Simulation summary

intermediate formed in water when HF cleaves the Si-N bond of Si(NH<sub>2</sub>)<sub>3</sub>-NH<sub>2</sub> (cluster model of Si3N4), 6 further explicit waters, etchant at 1 mol/L, associative path; at this point: adduct | B3LYP-D4/C-PCM | r(Si–N_leaving) 2.002 angstrom | Si–F bond distance (new bond) 1.721 angstrom | angle between the newly bound group and the leaving group at the reaction center 180 °
OH-terminated α-cristobalite SiO<sub>2</sub>(101) with 4.9 OH nm⁻² as single silanols, reaction O-GeCl3* + H2O → O-GeCl2(OH)* + HCl (co-reactant's ligand exchange; following O-H* + GeCl4 → O-GeCl3* + HCl; the grafted Ge is bonded to one O of the surface), simulation cell of area 1.63 nm² | HSE06-D3(BJ)//r²SCAN+rVV10 with a ωB97M-V cluster correction (remark: r2SCAN+rVV10 missed its lab check on barriers) | energy barrier relative to the adsorbed reactants 1.01 eV | ΔE<sub>TS</sub> (vs. separated reactants) 0.28 eV | reverse barrier from the adsorbed products 0.63 eV
CF<sub>4</sub> on fluorinated rutile SnO<sub>2</sub>(110) (4.7 terminal F and 4.7 bridging F per nm²), undissociated, 0.78 molecules/nm² | RPBE-D3//r²SCAN+rVV10 (remark: not checked against measurements; depends on the slab's thickness) | adsorption energy (negative if bound) -0.10 eV
aqueous-phase In–O bond scission in the In<sub>2</sub>O<sub>3</sub> cluster model In(OH)<sub>2</sub>(H<sub>2</sub>O)-OIn(OH)<sub>2</sub>(H<sub>2</sub>O) by CH3COOH, extra explicit waters: 3, etchant: 1 M, path: new group binds to the metal first | ωB97M-V/SMD//B3LYP-D4 (remark: this method missed its lab check; includes the metal's uptake of water; the metal may hold too few waters; forms with a further bridge, which can be much lower, were left out) | Gibbs free energy of association of the separated reactants into the reactant complex at 25 °C -72.9 kJ/mol | Gibbs free energy change at 25 °C from the separated reactants to transition state 1 (In-O bond-forming step) -54.6 kJ/mol | relative free energy ΔG of IM1 at 25 °C (bond still intact, new ligand other than water at the metal centre, separated reactants taken as zero) -88.7 kJ/mol | G(TS2) − ΣG(isolated reactants) for the In–O bond-forming step at 25 °C -76.7 kJ/mol | second-intermediate free energy referenced to the free reactants (bond not yet broken, entering group other than water bonded to the metal, 25 °C) -96.4 kJ/mol | ΔG(TS3, In–O cleavage) vs. separated reactants at 25 °C -58.6 kJ/mol
W(CO)<sub>6</sub>* on β-Ga<sub>2</sub>O<sub>3</sub>(010) fluorinated with 2.9 on-top and 8.7 bridging F per nm², undissociated, 0.73 molecules/nm² | r²SCAN+rVV10 (remark: the surface is metastable, as it has a lower form) | sum of the net atomic Bader charges over the adsorbate 0.06 e | ΔE<sub>vac</sub> on adsorption -0.87 eV
adsorbed CH<sub>2</sub>CHCH<sub>2</sub> on the Ni-terminated δ-phase Ni<sub>2</sub>Si(100) slab (lattice parameters b < a < c) with a preadsorbed SiCl coverage of 5.7 nm⁻², A = 1.05 nm² | RPBE//rev-vdW-DF2 (remark: the same calculation in rev-vdW-DF2 missed its lab check on clean surfaces; the layer rearranges into a higher form than its reference, and a lower one may exist) | ΔE<sub>form</sub> (ref. CH<sub>4</sub>(g) and H<sub>2</sub>(g)) 3.62 eV | coverage-induced change in adsorption energy from the clean surface (positive if weaker) 0.69 eV
transition structure for formation of GeCl(CH<sub>3</sub>)<sub>3</sub> and Al(CH<sub>3</sub>)<sub>2</sub>Cl via gas-phase ligand exchange of GeCl<sub>2</sub>(CH<sub>3</sub>)<sub>2</sub> with Al(CH<sub>3</sub>)<sub>3</sub>, singlet-state reaction | ωB97X-D3(BJ) | absolute frequency of the imaginary mode 189 cm⁻¹ | Hirshfeld charge of the first reactant fragment 0.15 e
a-In–Ga–Zn–O with cation ratio In:Ga:Zn = 5:1:3, O atom (of those within 4 Å) whose 1s level changes most at an O vacancy holding two H (charge 0) | LAK on r²SCAN geometries (remark: such values missed their lab check; a learned potential made the glass; some sites include a lasting rearrangement of the glass) | mean magnitude of the ¹⁷O quadrupolar coupling constant C_Q over 6 sites 3.08 MHz | smallest absolute ¹⁷O NQCC (C_Q) of 6 oxygen sites 1.80 MHz | unsigned ¹⁷O QCC (C_Q), max. over 6 sites 4.51 MHz | 1σ scatter of absolute ¹⁷O C_Q values over 6 sites 1.09 MHz